Within r2SCAN ΔSCF, a Zn atom (neighbours O at 1.90, 1.98 and 2.06 Å; H at 1.62 Å; nearest metal Zn at 2.77 Å; 1.62 Å from the defect) at an O vacancy holding two H (charge 0; as two H on metals; the missing O was bonded to 2 In and 2 Zn; nearest metals In at 1.9 Å, In at 2.2 Å, Zn at 2.3 Å, Zn at 2.3 Å and Ga at 3.4 Å) in low-density a-InGaZnO4 model with ρ = 5.24 g·cm⁻³ (remark: not checked against measurements; a learned potential made the glass) is found to have a core-electron binding energy shift ΔCEBE of Zn 2p from the Zn mean in the defect-free film of -0.04 eV.